Computed values

formula	space group	case	method	remark	result
BaNi2(PO4)2	R-3	neutral P vacancy, P-rich	r2SCAN+U	-	formation enthalpy 12.3 eV
Ga5P3Se3	Pmm2, No. 25	interstitial H atom, in the growth that favours it most	r2SCAN with HSE06 band edges	-	formation energy with the Fermi level at midgap 1.13 eV
LaAuZn3	Cmcm	(110) surface, ending in Zn over 2 Zn	r2SCAN meta-GGA	-	tensile surface stress τ averaged over in-plane directions 0.9 N/m
Mg5S4Se	I4/mmm, No. 139	Se vacancy defect	r2SCAN with HSE06 band edges	further charges may be stable	photoluminescence linewidth at room temperature for recombination of a valence-band hole with the defect in charge state +1 0.52 eV
xenotime terbium phosphate	-	Zr on the Tb site	HSE06 hybrid DFT	4f levels left out	(+1/0) CTL above the VBM 5.01 eV; (+1/0) CTL below the CBM 2.87 eV; (0/−1) CTL above the VBM 7.14 eV; (0/−1) CTL below the CBM 0.74 eV
CuCd2(PO4)2	P-1	(100) surface, ending in half a plane of Cu over O, from the bulk band edges	r2SCAN meta-GGA	-	electron affinity χ 4.9 eV
(101)-oriented GeSbTi surface	P4/nmm, No. 129	outermost layer Sb, subsurface Ge	r2SCAN meta-GGA	-	outward displacement of the outermost Sb atoms relative to the slab centre -0.04 Å
(021)-oriented F5Mn surface	P21, No. 4	outermost layer F, subsurface half a layer of F, F, F (out of MnF), half a layer of F, Mn, half a layer of F, F, MnF3 (out of MnF4) and F, from the bulk band edges	HSE06 hybrid DFT	The electron affinity lies outside the usual range, so it may be wrong	electron affinity χ 9.2 eV
Bi7O5F11	C2	neutral F vacancy, site 4c at 0.18 0.24 0.98, F-rich	r2SCAN meta-GGA	-	formation enthalpy 5.0 eV
monoclinic hafnium oxide	-	N on the O site adjacent to Si on the Hf site	HSE06 hybrid DFT	some electrons of N_O–Si_Hf(-2) may be the host's own	(−1/−2) CTL above the VBM 5.44 eV; (−1/−2) CTL below the CBM 0.24 eV
monoclinic zirconia	-	C on the O site adjacent to an O vacancy defect	HSE06 hybrid DFT	-	total magnetic moment in charge state 0 0 μB; total magnetic moment in charge state -1 1 μB; total magnetic moment in charge state -2 0 μB
BaF4GeO	Pbcm, No. 57	Ba vacancy defect, in the growth that favours it most	r2SCAN with HSE06 band edges	-	formation energy with the Fermi level at midgap 1.50 eV
GdV0.75Ti0.25O3	Pnma	random alloy	r2SCAN+U	-	average V–O nearest-neighbor distance 2.04 Å; average Ti–O nearest-neighbor distance 1.97 Å
Ge2As2Te5	P-3m1	As vacancy, in the growth that favours it most	r2SCAN+rVV10 with HSE06 band edges	-	formation energy at the VBM for charge state +1 0.40 eV; formation energy at the VBM for charge state 0 0.00 eV; formation energy at the VBM for charge state -1 0.00 eV; formation energy at the VBM for charge state -2 0.01 eV; formation energy at the VBM for charge state -3 0.01 eV
B2InO6Sc	R-3, No. 148	Mg on the Sc site, in the growth that favours it most	r2SCAN with HSE06 band edges	further charges may be stable	formation energy at the VBM for charge state 0 1.57 eV; formation energy at the VBM for charge state -1 2.84 eV
C4Hf3Nb	R-3m, No. 166	-	r2SCAN meta-GGA	-	minimum Nb–C interatomic distance 2.27 Å; minimum Hf–C interatomic distance 2.30 Å
(10-11)-oriented Cr3Ga2V3 surface	R32, No. 155	outermost layer half a layer of V, subsurface VCrGa	r2SCAN meta-GGA	-	electron work function 3.9 eV
TiRuSi	Pnma	(101) surface, ending in Si over Ti	r2SCAN meta-GGA	-	tensile surface stress τ averaged over in-plane directions 0.3 N/m
N2Si	Pa-3, No. 205	C on the N site, in equilibrium with the phases into which the crystal would decompose	r2SCAN with HSE06 band edges	further charges may be stable	formation energy with the Fermi level at midgap 1.09 eV
double perovskite Ca2INaO6	-	O vacancy defect, site 4e at 0.18 0.17 0.45	HSE06 hybrid DFT	further charges may be stable	(+2/+1) CTL above the VBM 1.98 eV; (+2/+1) CTL below the CBM 2.91 eV; (+1/0) CTL above the VBM 2.14 eV; (+1/0) CTL below the CBM 2.75 eV
inverse Heusler CoFe2Ge	-	neutral Ge vacancy defect, Ge-rich	r2SCAN meta-GGA	ends as Fe on Ge's site beside a vacancy of Fe	formation enthalpy 0.6 eV
BiPSr2Zn	P21/m, No. 11	Li on the Sr site, site 2e at 0.19 0.25 0.39	HSE06 hybrid DFT	-	(0/−1) CTL above the VBM 0.00 eV; (0/−1) CTL below the CBM 0.84 eV
BrCl5Ru	C2/c, No. 15	-	r2SCAN+rVV10	-	exfoliation energy normalised by in-plane area 13.5 meV Å⁻²; per-atom exfoliation energy 65 meV atom⁻¹; ionization potential (IP) of the isolated layer 7.17 eV; E_vac − E_CBM (monolayer) 6.29 eV
As6Ca5Sn2	Pbam, No. 55	As-on-Sn antisite defect	HSE06 hybrid DFT	-	(+1/0) CTL above the VBM 0.39 eV; (+1/0) CTL below the CBM 0.41 eV; (0/−1) CTL above the VBM 0.59 eV; (0/−1) CTL below the CBM 0.21 eV
Ba2CoGe2O7	P-421m	(110) surface, ending in GeO over 2 O, from the bulk band edges	r2SCAN+U	-	electron affinity χ 2.8 eV
(001)-oriented As4Cd2SiSn surface	I-4, No. 82	outermost layer half a layer of As, subsurface CdSn, from the bulk band edges	r2SCAN+rVV10	-	ionization potential 5.2 eV
tantalum arsenide (TaAs)	I41md, No. 109	dilute-limit Sr incorporation	r2SCAN meta-GGA	it replaces Ta	solution energy at the solubility limit 4.03 eV; volume change 17.3 Å³ per solute atom
(001)-oriented BaCu2O4Sr surface	Amm2, No. 38	outermost layer O, subsurface Sr and, on the other side, outermost layer O, subsurface Ba	r2SCAN meta-GGA	-	average surface formation energy 0.59 J/m²; tensile surface stress averaged over both faces and all in-plane directions 1.8 N/m
(132)-oriented Cd2Se3Zn surface	Imm2, No. 44	outermost layer Se, subsurface Cd2ZnSe, from the bulk band edges	r2SCAN+rVV10	-	ionization potential 5.9 eV
CuP10	P-1, No. 2	Si on the P site, site 2i at 0.5 0.63 0.25, in the growth that favours it most	r2SCAN+rVV10 with HSE06 band edges	-	formation energy at the VBM for charge state 0 1.54 eV; formation energy at the VBM for charge state -1 1.97 eV
LuY3O6	C2	Y vacancy, site 4c at 0.0 0.28 0.25, in the growth that favours it most	r2SCAN with HSE06 band edges	-	formation energy with the Fermi level at midgap 2.67 eV
(101)-oriented H2LiNSr2 surface	Pnma, No. 62	outermost layer SrH, subsurface H	r2SCAN meta-GGA	-	outward displacement of the outermost H atoms relative to the slab centre -0.12 Å; outward displacement of the outermost Sr atoms relative to the slab centre -0.15 Å